Task: estimate the r²SCAN+rVV10 result for polar orthorhombic (Pca21) Hf0.5Zr0.5O2 with Y on 6.25% of the cation sites and compensating vacancies on 1.56% of the O sites (clamped to the polar phase's (001) plane at 0% biaxial strain, in its own lowest orientation, one quasi-random Hf15Zr15Y2O63 cell) (remark: not checked against measurements).
Answer: energy relative to the polar orthorhombic Pca2_1 film 0.0 meV per formula unit

Q: What does r²SCAN+rVV10 give for the tetragonal (P42/nmc) phase of Hf0.5Zr0.5O2 doped with Ca on 3.12% of cation sites, with 1.56% of the O sites vacant for charge compensation (clamped to the polar phase's (111) plane at +2% biaxial strain, in its own lowest orientation, one quasi-random Zr16Hf15CaO63 cell) (remark: this method missed its lab check; the tetragonal cell is distorted, and is tetragonal only on average)?
A: The energy relative to the polar orthorhombic Pca2_1 film is 15.5 meV per formula unit.

Q: What does LDA give for Ti-doped tetragonal HfO2 (P42/nmc) with 6.25% of the cation sites substituted (clamped to the polar phase's (111) plane at +3% biaxial strain, in its own lowest orientation, one quasi-random Hf30Ti2O64 cell) (remark: the same calculation in r2SCAN+rVV10 missed its lab check; the tetragonal cell is distorted, and is tetragonal only on average)?
A: The energy relative to the polar orthorhombic Pca2_1 film is 13.4 meV per formula unit.

Task: estimate the PBEsol result for scandium-doped Hf0.5Zr0.5O2 in the polar Pca2_1 phase, Sc on 6.25% of cation sites with compensating V_O on 1.56% of O sites (clamped to the polar phase's (001) plane at +1% biaxial strain, in its own lowest orientation, one quasi-random Hf15Zr15Sc2O63 cell) (remark: not checked against measurements).
Answer: energy relative to the polar orthorhombic Pca2_1 film -5.2 meV per formula unit

Q: What does HSE06 on r²SCAN+rVV10 geometries give for ZrO2:Ge (Pca2₁, Ge on 6.25% of cation sites) (clamped to the polar phase's (111) plane at 0% biaxial strain, in its own lowest orientation, one quasi-random Zr30Ge2O64 cell) (remark: not checked against measurements)?
A: The energy relative to the polar orthorhombic Pca2_1 film is 0.0 meV per formula unit.

Task: estimate the HSE06 on r²SCAN+rVV10 geometries result for the tetragonal (P42/nmc) phase of ZrO2 doped with Gd on 6.25% of cation sites, with 1.56% of the O sites vacant for charge compensation (clamped to the polar phase's (001) plane at +2% biaxial strain, in its own lowest orientation, one quasi-random Zr30Gd2O63 cell) (remark: the same calculation in r2SCAN+rVV10 missed its lab check; the tetragonal cell is distorted, and is tetragonal only on average).
Answer: energy relative to the polar orthorhombic Pca2_1 film -9.0 meV per formula unit

Task: estimate the PBEsol result for La-doped antipolar orthorhombic Pbca Hf0.5Zr0.5O2 with 6.25% La on the cation sites and 1.56% charge-compensating O vacancies on the O sites (clamped to the polar phase's (111) plane at -1% biaxial strain, in its own lowest orientation, one quasi-random Hf15Zr15La2O63 cell) (remark: not checked against measurements).
Answer: energy relative to the polar orthorhombic Pca2_1 film -6.2 meV per formula unit

Task: estimate the PBEsol result for Sc-doped antipolar orthorhombic Pbca ZrO2 with 6.25% Sc on the cation sites and 1.56% charge-compensating O vacancies on the O sites (clamped to the polar phase's (001) plane at +2% biaxial strain, in its own lowest orientation, one quasi-random Zr30Sc2O63 cell) (remark: not checked against measurements).
Answer: energy relative to the polar orthorhombic Pca2_1 film -17.0 meV per formula unit

Task: estimate the r²SCAN+rVV10 result for HfO2, polar orthorhombic phase (Pca21) (clamped to the polar phase's (011) plane at 0% biaxial strain, in its own lowest orientation) (remark: not checked against measurements).
Answer: energy relative to the polar orthorhombic Pca2_1 film 0.0 meV per formula unit

Task: estimate the PBEsol result for polar orthorhombic (Pca21) Hf0.5Zr0.5O2 with Gd on 6.25% of the cation sites and compensating vacancies on 1.56% of the O sites (clamped to the polar phase's (111) plane at +3% biaxial strain, in its own lowest orientation, one quasi-random Hf15Zr15Gd2O63 cell) (remark: not checked against measurements).
Answer: energy relative to the polar orthorhombic Pca2_1 film 0.0 meV per formula unit

Q: What does PBEsol give for Pbcn-phase Hf0.5Zr0.5O2 (clamped to the polar phase's (001) plane at -3% biaxial strain, in its own lowest orientation, one quasi-random Hf16Zr16O64 cell) (remark: not checked against measurements)?
A: The energy relative to the polar orthorhombic Pca2_1 film is 19.6 meV per formula unit.

Task: estimate the PBEsol result for aluminum-doped Hf0.5Zr0.5O2 in the polar Pca2_1 phase, Al on 6.25% of cation sites with compensating V_O on 1.56% of O sites (clamped to the polar phase's (111) plane at -1% biaxial strain, in its own lowest orientation, one quasi-random Hf15Zr15Al2O63 cell) (remark: not checked against measurements).
Answer: energy relative to the polar orthorhombic Pca2_1 film 0.0 meV per formula unit

Q: What does r2SCAN give for m-phase HfO2 (P21/c), uncompensated V_O site fraction 1.56% (clamped to the polar phase's (001) plane at +2% biaxial strain, in its own lowest orientation, Hf32O63 cell) (remark: not checked against measurements)?
A: The energy relative to the polar orthorhombic Pca2_1 film is -88.8 meV per formula unit.

Q: What does r2SCAN give for O-deficient, Ba-doped monoclinic HfO2 (P21/c), 3.12% of cation sites holding Ba and 1.56% of O sites empty for charge neutrality (clamped to the polar phase's (001) plane at -3% biaxial strain, in its own lowest orientation, one quasi-random Hf31BaO63 cell) (remark: not checked against measurements)?
A: The energy relative to the polar orthorhombic Pca2_1 film is -37.3 meV per formula unit.

Task: estimate the HSE06 on r²SCAN+rVV10 geometries result for polar orthorhombic (Pca21) HfO2 with Mg on 3.12% of the cation sites and compensating vacancies on 1.56% of the O sites (clamped to the polar phase's (001) plane at 0% biaxial strain, in its own lowest orientation, one quasi-random Hf31MgO63 cell) (remark: not checked against measurements).
Answer: energy relative to the polar orthorhombic Pca2_1 film 0.0 meV per formula unit

Task: estimate the PBEsol result for Ca-doped antipolar orthorhombic Pbca ZrO2 with 3.12% Ca on the cation sites and 1.56% charge-compensating O vacancies on the O sites (clamped to the polar phase's (111) plane at 0% biaxial strain, in its own lowest orientation, one quasi-random Zr31CaO63 cell) (remark: not checked against measurements).
Answer: energy relative to the polar orthorhombic Pca2_1 film -8.6 meV per formula unit

Q: What does r2SCAN give for Sr-doped antipolar orthorhombic Pbca ZrO2 with 3.12% Sr on the cation sites and 1.56% charge-compensating O vacancies on the O sites (clamped to the polar phase's (001) plane at +2% biaxial strain, in its own lowest orientation, one quasi-random Zr31SrO63 cell) (remark: not checked against measurements)?
A: The energy relative to the polar orthorhombic Pca2_1 film is -19.3 meV per formula unit.

Q: What does PBEsol give for tetragonal (P42/nmc) ZrO2 with Ce on 6.25% of the cation sites (clamped to the polar phase's (001) plane at -3% biaxial strain, in its own lowest orientation, one quasi-random Zr30Ce2O64 cell) (remark: the same calculation in r2SCAN+rVV10 missed its lab check)?
A: The energy relative to the polar orthorhombic Pca2_1 film is -23.9 meV per formula unit.

Q: What does r²SCAN+rVV10 give for tetragonal (P42/nmc) ZrO2 with Y on 6.25% of the cation sites and Ta on 6.25% of the cation sites (clamped to the polar phase's (001) plane at 0% biaxial strain, in its own lowest orientation, one quasi-random Zr28Y2Ta2O64 cell) (remark: this method missed its lab check)?
A: The energy relative to the polar orthorhombic Pca2_1 film is 22.0 meV per formula unit.

Task: estimate the HSE06 on r²SCAN+rVV10 geometries result for monoclinic (P21/c) ZrO2 (clamped to the polar phase's (001) plane at +1% biaxial strain, in its own lowest orientation) (remark: not checked against measurements).
Answer: energy relative to the polar orthorhombic Pca2_1 film -57.0 meV per formula unit

Task: estimate the r2SCAN result for antipolar orthorhombic (Pbca) ZrO2 with Y on 6.25% of the cation sites and compensating vacancies on 1.56% of the O sites (clamped to the polar phase's (111) plane at -3% biaxial strain, in its own lowest orientation, one quasi-random Zr30Y2O63 cell) (remark: not checked against measurements).
Answer: energy relative to the polar orthorhombic Pca2_1 film -5.9 meV per formula unit

Q: What does HSE06 on r²SCAN+rVV10 geometries give for O-deficient, Ba-doped monoclinic ZrO2 (P21/c), 3.12% of cation sites holding Ba and 1.56% of O sites empty for charge neutrality (clamped to the polar phase's (001) plane at 0% biaxial strain, in its own lowest orientation, one quasi-random Zr31BaO63 cell) (remark: not checked against measurements)?
A: The energy relative to the polar orthorhombic Pca2_1 film is -38.3 meV per formula unit.

Q: What does LDA give for antipolar orthorhombic (Pbca) HfO2 with Si on 6.25% of the cation sites (clamped to the polar phase's (001) plane at -3% biaxial strain, in its own lowest orientation, one quasi-random Hf30Si2O64 cell) (remark: not checked against measurements)?
A: The energy relative to the polar orthorhombic Pca2_1 film is -42.5 meV per formula unit.

Q: What does HSE06 on r²SCAN+rVV10 geometries give for monoclinic (P21/c) HfO2 with Ce on 6.25% of the cation sites (clamped to the polar phase's (111) plane at -2% biaxial strain, in its own lowest orientation, one quasi-random Hf30Ce2O64 cell) (remark: not checked against measurements; the monoclinic phase is strongly distorted)?
A: The energy relative to the polar orthorhombic Pca2_1 film is -17.1 meV per formula unit.

Task: estimate the r2SCAN result for Mg-doped antipolar orthorhombic Pbca Hf0.5Zr0.5O2 with 3.12% Mg on the cation sites and 1.56% charge-compensating O vacancies on the O sites (clamped to the polar phase's (111) plane at 0% biaxial strain, in its own lowest orientation, one quasi-random Zr16Hf15MgO63 cell) (remark: not checked against measurements).
Answer: energy relative to the polar orthorhombic Pca2_1 film -8.6 meV per formula unit

Q: What does r2SCAN give for monoclinic (P21/c) Hf0.5Zr0.5O2 with Ce on 6.25% of the cation sites (clamped to the polar phase's (111) plane at -1% biaxial strain, in its own lowest orientation, one quasi-random Hf15Zr15Ce2O64 cell) (remark: not checked against measurements; the monoclinic phase is strongly distorted)?
A: The energy relative to the polar orthorhombic Pca2_1 film is 14.1 meV per formula unit.

Task: estimate the HSE06 on r²SCAN+rVV10 geometries result for antipolar orthorhombic (Pbca) HfO2 with Sc on 6.25% of the cation sites and compensating vacancies on 1.56% of the O sites (clamped to the polar phase's (001) plane at -3% biaxial strain, in its own lowest orientation, one quasi-random Hf30Sc2O63 cell) (remark: not checked against measurements).
Answer: energy relative to the polar orthorhombic Pca2_1 film -94.3 meV per formula unit

Task: estimate the PBEsol result for monoclinic Hf0.5Zr0.5O2, space group P21/c, with Ge substituted on 6.25% of the cation sublattice (clamped to the polar phase's (001) plane at -1% biaxial strain, in its own lowest orientation, one quasi-random Hf15Zr15Ge2O64 cell) (remark: not checked against measurements).
Answer: energy relative to the polar orthorhombic Pca2_1 film -41.1 meV per formula unit

Q: What does LDA give for O-deficient, Ca-doped monoclinic HfO2 (P21/c), 3.12% of cation sites holding Ca and 1.56% of O sites empty for charge neutrality (clamped to the polar phase's (111) plane at -2% biaxial strain, in its own lowest orientation, one quasi-random Hf31CaO63 cell) (remark: not checked against measurements; the monoclinic phase is strongly distorted)?
A: The energy relative to the polar orthorhombic Pca2_1 film is 24.7 meV per formula unit.

Q: What does HSE06 on r²SCAN+rVV10 geometries give for antipolar orthorhombic (Pbca) ZrO2 with Al on 6.25% of the cation sites and compensating vacancies on 1.56% of the O sites (clamped to the polar phase's (001) plane at -1% biaxial strain, in its own lowest orientation, one quasi-random Zr30Al2O63 cell) (remark: not checked against measurements)?
A: The energy relative to the polar orthorhombic Pca2_1 film is 8.2 meV per formula unit.

Q: What does r²SCAN+rVV10 give for strontium-doped HfO2 in the polar Pca2_1 phase, Sr on 3.12% of cation sites with compensating V_O on 1.56% of O sites (clamped to the polar phase's (001) plane at +1% biaxial strain, in its own lowest orientation, one quasi-random Hf31SrO63 cell) (remark: not checked against measurements)?
A: The energy relative to the polar orthorhombic Pca2_1 film is -5.8 meV per formula unit.

Q: What does HSE06 on r²SCAN+rVV10 geometries give for polar orthorhombic (Pca21) Hf0.5Zr0.5O2 with uncompensated vacancies on 1.56% of the O sites (clamped to the polar phase's (001) plane at -2% biaxial strain, in its own lowest orientation, one quasi-random Hf16Zr16O63 cell) (remark: not checked against measurements)?
A: The energy relative to the polar orthorhombic Pca2_1 film is -25.6 meV per formula unit.